Computed values

Task: estimate the PBEsol+SOC result for manganese at the aluminum position (Mn_Al) (next to 6 Al and 8 Ru) in Ru2Al3 (space group I4/mmm, #139) (1 in every 15 substituted).
Answer: density of states N(E) averaged over approximately E_F ± 0.4 eV 0.352 states/eV per atom, net spin magnetisation per cell 2.721 Bohr magnetons, highest spin moment of any atom 2.841 Bohr magnetons and largest magnitude of the atomic orbital moment μ_L 0.009 Bohr magnetons

Q: What does r²SCAN give for a neutral lanthanum vacancy (V_La) in LaRh2P2 (space group P4/nmm, #129) (supercell of 40 atoms)?
A: The density of states N(E) averaged over approximately E_F ± 0.4 eV is 0.545 states/eV per atom.

Task: estimate the HSE result for a (110) film of Y4PtIn3 (about 10 Å thick (on the ordered crystal's own axes)) (remark: doubtful: this k-mesh is coarse for a metal).
Answer: WF 3.50 eV

Task: estimate the r2SCAN0 result for chromium at the indium position (Cr_In) in cadmium indium oxide (space group I4_1/amd, #141) (1 in every 8 substituted) (remark: doubtful).
Answer: calculated widest gap in the density of states around E_F 3.526 eV

Q: What does HISS give for a neutral hydrogen interstitial (H_i) in LaRhGa (space group P4/nmm, #129) (supercell of 24 atoms)?
A: The density of states N(E) averaged over approximately E_F ± 0.4 eV is 0.515 states/eV per atom.

Task: estimate the r²SCAN result for Nb2Mo3Si10(0 0 1) (space group Fmmm, #69) (11.4 Å thick).
Answer: WF 3.73 eV

Task: estimate the HISS result for a neutral iridium vacancy (V_Ir) in IrGe4 (space group C2/c, #15) (supercell of 30 atoms) (remark: doubtful: the cells may differ in a second way, such as a distortion that only some of them made, so their differences needn't come from the stated change).
Answer: density of states N(E) averaged over approximately E_F ± 0.4 eV 0.225 states/eV per atom

Q: What does AM05 give for V6RhNi (space group Pm-3, #200)?
A: The density of states N(E) averaged over approximately E_F ± 0.4 eV is 1.132 states/eV per atom.